crystal  symmetry  theory  remark  result
LiCaNdF6  P3  r2SCAN0  -  volume 11.9 Å³ per atom
F6 In1 Rh1(01-12) slab  R-3  r²SCAN  -  valence band maximum below the vacuum level 7.78 eV
Cu6In  P3m1  r²SCAN  -  mass density 9.11 g/cm^3; energy relative to competing phases 19 meV per atom; crystal binding energy relative to isolated atoms 3.68 eV per atom; density of states at the Fermi level 0.26 per eV per atom
Cu1 F2 Li1 Na1 O1  Amm2  r²SCAN  -  mass density 3.93 g/cm^3; energy relative to competing phases 75 meV per atom; crystal binding energy relative to isolated atoms 4.08 eV per atom; density of states at the Fermi level 0.03 per eV per atom
Hf2Ni9Sn  P-3m1  GGA-PBEsol  -  modulus of elasticity in shear 98 GPa; Young modulus 252 GPa
Nb1 Pt3  Pm-3m  r²SCAN  the magnetic order is undecided  net magnetic moment μ 0.00 μB per atom
CuMgO2  I41/amd  HSE06  -  HSE06 mean altermagnetic band splitting 0.060 eV
N4 Sc2 W1  P-6m2  r²SCAN  -  net magnetic moment μ 0.00 μB per atom
Ba2 H3 La1 O6 Ti3  P4/mmm  r²SCAN  -  mass density 5.75 g/cm^3; energy relative to competing phases 53 meV per atom; crystal binding energy relative to isolated atoms 5.54 eV per atom; density of states at the Fermi level 0.22 per eV per atom
Ca1 Cu1 O2  P4/mmm  r2SCAN+U  -  volume 11.7 Å³ per atom
Ga1 Hf3 In2  P-1  r²SCAN  -  volume 20.9 Å³ per atom
Os5 Sc1 Ta3 Zr1  R3m  the RPA on formation and cohesion (on r2SCAN's orbitals)  -  RPA cohesive energy 8.16 eV per atom